Simulation summary

According to r2SCAN molecular dynamics, the recoil ejection of MoO6S from the surface of monolayer of MoS2, then modified (added O: 5.7 per nm²) (kick along the outward normal to the group MoO6S as a whole, which has 1 Mo-O bond to the surface and whose Mo lies 2.66 Å below the highest atom, 1.40 nm² cell at 0 K, one trajectory after a recoil of 2.389 eV) (remark: may be off, as the trajectory didn't conserve energy well) has an outward z-displacement of MoO6S at time 38.04 fs of 0.510 Å, an outward z-displacement of MoO6S at time 92.04 fs of 1.02 Å and an outward z-displacement of MoO6S at time 170.04 fs of 1.52 Å.